Computed values

Y3InO6 (Cmc21, #36) by r²SCAN → C44 47.6 GPa, C55 51.4 GPa, C66 38.2 GPa
CdSnAsP (I212121, #24) by r2SCAN+rVV10 and r2SCAN → C11 84.2 GPa, C12 50.3 GPa, C13 50.7 GPa, C22 89.0 GPa, C23 51.3 GPa, C33 85.1 GPa
BaGaON (Pca21, #29) by r²SCAN → C11 170 GPa, C12 47.1 GPa, C13 77.0 GPa, C22 151 GPa, C23 38.9 GPa, C33 225 GPa
La3Ga5SiO14 (P3, #143) by r²SCAN → C11 132 GPa, C12 61.9 GPa, C13 56.5 GPa, C33 222 GPa, C44 49.4 GPa, C14 11.9 GPa
Cu2V2O7 (Fdd2, #43) by PBEsol+U → C44 35.9 GPa, C55 34.7 GPa, C66 41.4 GPa
Na2Mn2O3 (P43212, #96) by r2SCAN+U and HSE06 → C11 117 GPa, C12 52.0 GPa, C13 56.9 GPa, C33 96.9 GPa, C44 32.5 GPa, C66 15.8 GPa
Ag2Al2Te3S (C2, #5) by r2SCAN+rVV10 and r2SCAN → C11 77.8 GPa, C12 46.2 GPa, C13 36.0 GPa, C22 71.6 GPa, C23 45.0 GPa, C33 66.9 GPa
CuScS2 (P3m1, #156) by r²SCAN → C11 159 GPa, C12 60.0 GPa, C13 55.8 GPa, C33 159 GPa, C44 30.9 GPa, C14 7.7 GPa
RhTaO4 (I41md, #109) by r²SCAN → C11 519 GPa, C12 32.1 GPa, C13 192 GPa, C33 387 GPa, C44 97.8 GPa, C66 32.5 GPa
In2Se3 (Cc) by r2SCAN+rVV10 and r2SCAN → C44 12.6 GPa, C55 13.9 GPa, C66 16.4 GPa, C15 6.4 GPa, C25 -6.6 GPa, C35 -1.2 GPa
Ag2CdGeS4 (Pmn21) by r²SCAN → C44 12.9 GPa, C55 14.4 GPa, C66 13.3 GPa
SrPtIrO6 (P312) by r2SCAN and HSE06 → C11 205 GPa, C12 116 GPa, C13 70.0 GPa, C33 104 GPa, C44 42.3 GPa, C15 -11.7 GPa
AgCuIn2Sn2S8 (Imm2, #44) by r²SCAN → C11 126 GPa, C12 39.3 GPa, C13 63.2 GPa, C22 113 GPa, C23 62.4 GPa, C33 96.2 GPa
LaMg2VN4 (Pmn21, #31) by r²SCAN → C44 40.0 GPa, C55 60.4 GPa, C66 56.0 GPa
GeV3O9 (Cc, #9) by r2SCAN+U and HSE06 → C11 86.6 GPa, C12 42.4 GPa, C13 15.6 GPa, C22 113 GPa, C23 39.3 GPa, C33 82.0 GPa
ZnAl2Se2S2 (C2, #5) by r²SCAN → C46 0.0 GPa